A Zn atom (bonded to 4 O; 3.57 Å from the defect) at interstitial H (charge -1; as H on metal; nearest metals Zn at 1.7 Å, Zn at 1.7 Å, In at 3.2 Å, In at 3.2 Å and Zn at 3.5 Å) in amorphous phase of In-Ga-Zn-O with 2:1:2 cation stoichiometry was studied in LAK on r2SCAN geometries (remark: such values missed their lab check; a learned potential made the glass; usually not the lowest form at this charge), where its ⁶⁷Zn quadrupole coupling C_Q (eQV_zz/h) equals 22.5 MHz.
Within HSE06, Ta$_\text{i}$ in alpha-Al$_{2}$O$_{3}$ in R$\bar{3}$c (in its lowest form at each charge) (remark: the supercell may bias an open shell's anisotropy; not checked against measurements) is found to have a strain derivative of the defect formation energy, dE_f/dε, for biaxial tension in the (001) plane, q = +1, E$_{F}$ at the VBM of -476 meV/% and a strain derivative of the defect formation energy under uniaxial tension along [100], charge state +1, Fermi level at the VBM of -167 meV/%.